First-principles data

AgP₃O₉ (space group C222₁) by r2SCAN => nearest-neighbour P–O distance 1.48 Å, nearest-neighbour Ag–O distance 2.16 Å
ScZrMo₂C₃ (space group Cm) by r2SCAN => nearest-neighbour Mo–C distance 2.05 Å, nearest-neighbour Zr–C distance 2.22 Å, nearest-neighbour Sc–C distance 2.24 Å
C7H14ClN10NdO6 (space group P-1) by r²SCAN+rVV10 => nearest-neighbour H–Cl distance 2.15 Å, nearest-neighbour Nd–O distance 2.35 Å
Sc₂HfRh₅Si₂ (space group P4/mbm) by r2SCAN => nearest-neighbour Rh–Si distance 2.38 Å, nearest-neighbour Sc–Si distance 2.71 Å, nearest-neighbour Hf–Rh distance 2.75 Å
CoAl2Cl8 (space group C2/c) by r²SCAN+U+rVV10 => nearest-neighbour Al–Cl distance 2.09 Å, nearest-neighbour Co–Cl distance 2.45 Å
SrCa₂Ir (space group Pnma) by r2SCAN => nearest-neighbour Ca–Ir distance 2.92 Å, nearest-neighbour Sr–Ir distance 3.00 Å
Sr3Mn2WO9 (space group P-3m1) by r²SCAN+U => nearest-neighbour W–O distance 1.91 Å, nearest-neighbour Mn–O distance 1.94 Å, nearest-neighbour Sr–O distance 2.68 Å
Li₃Mg₂ReO₆ (space group C2/m) by r2SCAN => nearest-neighbour Re–O distance 1.95 Å, nearest-neighbour Mg–O distance 2.07 Å, nearest-neighbour Li–O distance 2.12 Å
ScGeSbO₆ (space group P4₂nm) by r2SCAN => nearest-neighbour Ge–O distance 1.90 Å, nearest-neighbour Sb–O distance 1.99 Å, nearest-neighbour Sc–O distance 2.07 Å
MgNbCo2 (space group P4/mmm) by r2SCAN => nearest-neighbour Nb–Co distance 2.57 Å, nearest-neighbour Mg–Co distance 2.78 Å
Y₂Ga₂Al (space group Immm) by r2SCAN => first-neighbor distance r(Ga–Ga) 2.61 Å, nearest-neighbour Ga–Al distance 2.62 Å, nearest-neighbour Y–Ga distance 3.09 Å
RaCu₃O₄ (space group Cmmm) by r2SCAN => nearest-neighbour Cu–O distance 1.91 Å, nearest-neighbour Ra–O distance 2.90 Å
RhV₃O₉ (space group C2/c) by r2SCAN => nearest-neighbour V–O distance 1.66 Å, nearest-neighbour Rh–O distance 1.98 Å
NbPo₂ (space group R3m) by r²SCAN+rVV10 => nearest-neighbour Nb–Po distance 2.90 Å
YbHgO₂ (space group R3̄m) by r2SCAN => nearest-neighbour Yb–O distance 2.25 Å, nearest-neighbour Hg–O distance 2.27 Å
CoNi₄Zn (space group P4/mmm) by r2SCAN => nearest-neighbour Co–Ni distance 2.46 Å, first-neighbor distance r(Ni–Ni) 2.46 Å, first-neighbor distance r(Zn–Zn) 2.50 Å
Ba2Ni5Sn4 (space group C2/m) by r2SCAN => first-neighbor distance r(Ni–Ni) 2.44 Å, nearest-neighbour Ni–Sn distance 2.48 Å, nearest-neighbour Ba–Ni distance 3.37 Å
NaAuUTe₃ (space group Cmcm) by r²SCAN+rVV10 => nearest-neighbour Au–Te distance 2.73 Å, nearest-neighbour U–Te distance 3.09 Å, nearest-neighbour Na–Te distance 3.28 Å
MgNb5Ru6 (space group Immm) by r2SCAN => nearest-neighbour Nb–Ru distance 2.65 Å, nearest-neighbour Mg–Ru distance 2.69 Å
MnGaSe₃ (space group Cmc2₁) by r²SCAN+rVV10 => nearest-neighbour Ga–Se distance 2.36 Å, nearest-neighbour Mn–Se distance 2.54 Å
hexagonal close-packed Tl by r2SCAN => first-neighbor distance r(Tl–Tl) 3.45 Å
Na₂LiUCl₆ (space group R3) by r²SCAN+U => nearest-neighbour Li–Cl distance 2.58 Å, nearest-neighbour Na–Cl distance 2.73 Å, nearest-neighbour U–Cl distance 2.75 Å
Zr₃PtC (space group Imma) by r2SCAN => nearest-neighbour Zr–C distance 2.29 Å, nearest-neighbour Zr–Pt distance 2.64 Å
K3Mn(AsO4)2 (space group C2/m) by r²SCAN+U => nearest-neighbour As–O distance 1.66 Å, nearest-neighbour Mn–O distance 1.96 Å, nearest-neighbour K–O distance 2.60 Å
HfTiRuRh (space group P4mm) by r2SCAN => nearest-neighbour Ti–Ru distance 2.69 Å, nearest-neighbour Ti–Rh distance 2.71 Å, nearest-neighbour Hf–Ru distance 2.78 Å
Ag₃ZnGa₂ (space group Pmmn) by r2SCAN => nearest-neighbour Ag–Ga distance 2.76 Å, nearest-neighbour Ag–Zn distance 2.77 Å
FeRuPtGa (space group F4̄3m) by r2SCAN => nearest-neighbour Fe–Pt distance 2.62 Å, nearest-neighbour Fe–Ru distance 2.62 Å, nearest-neighbour Ru–Ga distance 2.62 Å
CaEuH2Cl2 (space group P4mm) by r2SCAN => nearest-neighbour Ca–H distance 2.36 Å, nearest-neighbour Eu–H distance 2.41 Å, nearest-neighbour Ca–Cl distance 2.96 Å, nearest-neighbour Eu–Cl distance 2.98 Å
YbPtGe₂ (space group Immm) by r2SCAN => first-neighbor distance r(Ge–Ge) 2.42 Å, nearest-neighbour Pt–Ge distance 2.49 Å, nearest-neighbour Yb–Ge distance 2.99 Å, nearest-neighbour Yb–Pt distance 3.21 Å
C₂₂H₁₂S₂ (space group P1) by r²SCAN+rVV10 => nearest-neighbour C–H distance 1.08 Å, first-neighbor distance r(C–C) 1.37 Å, nearest-neighbour C–S distance 1.73 Å
Pb4Te3I2 (space group C2/m) by r²SCAN+rVV10 => nearest-neighbour Pb–Te distance 3.10 Å, nearest-neighbour Pb–I distance 3.29 Å
Ti2CoNi9 (space group P4/mmm) by r2SCAN => nearest-neighbour Co–Ni distance 2.47 Å, first-neighbor distance r(Ni–Ni) 2.47 Å, nearest-neighbour Ti–Ni distance 2.51 Å